Nb6ReAl (space group Pm-3) by PBEsol -> formation energy -0.21 eV per atom
Sn4PdCo2 (space group R-3m, #166), (0001) plane strained biaxially by +0.75% by AM05 -> density of states within about 0.2 eV of the Fermi level 0.631 states/eV per atom
WZrBaO6 (space group P312, #149) by LDA (remark: doubtful: it includes the strain energy of another functional's geometry) -> formation energy -3.19 eV per atom
GaB2As3 (space group Imm2, #44) by r2SCAN -> lowest optical phonon at the zone centre (negative if imaginary) 109.0 cm⁻¹, mean lattice thermal conductivity at 300 K 72.31 W/(m K), mean lattice thermal conductivity at 300 K with a single isotope of each element 75.10 W/(m K)
Pd2ZrSr (space group P4/mmm, #123) by PET-OMat-S (machine-learned potential) -> lowest optical phonon at the zone centre (negative if imaginary) 60.29 cm⁻¹
CuAu3 (space group I4/mmm, #139), (100) plane strained biaxially by -2.4% by r2SCAN (remark: without LO-TO splitting) -> highest zone-center phonon 163 cm⁻¹
CsCd2GaSe4 (space group I-42m) by r²SCAN+D4 (remark: doubtful: a reported test of magnetic order or of stability may not show what is said of it) -> mean electronic relative permittivity 6.954
Sn2Hf (space group Cmcm, #63) by r2SCAN (remark: without LO-TO splitting) -> highest zone-center phonon 178 cm⁻¹
GaIn5P6 (space group P31m, #157) by r²SCANh -> theoretical band gap 1.64 eV
SnHfSe4 (space group P-1, #2) by rVV10 -> density of states within about 0.4 eV of the Fermi level 0.364 states/eV per atom, highest zone-centre vibration of the computed cell 210.3 cm⁻¹
Mo2CrNa3O6 (space group C2/m, #12) by HSE06 (remark: not the ground state) -> theoretical band gap 0.96 eV
SnHf3Se6Te2 (space group P2/m, #10) by LDA -> density of states within about 0.4 eV of the Fermi level 0.214 states/eV per atom
SnGa2ZnN4 (space group Pmm2, #25) by HSE06 -> theoretical band gap 1.10 eV
Al3Cu2Sr (space group P6/mmm, #191) by HSE06 -> density of states within about 0.2 eV of the Fermi level 0.254 states/eV per atom, shear modulus (Hill average) 56.77 GPa, Young's modulus (Hill average) 136.3 GPa, elastic constant C11 141.7 GPa, elastic constant C12 28.06 GPa, elastic constant C13 50.08 GPa
VNbWC3 (space group I4mm), +0.5% uniaxial strain along [100] by PET-MAD-S 1.6 (machine-learned potential) -> lowest optical phonon at the zone centre (negative if imaginary) 59.81 cm⁻¹
AgAuCuSbSe4 (space group I-4) by vdW-DF2 -> formation energy -0.03 eV per atom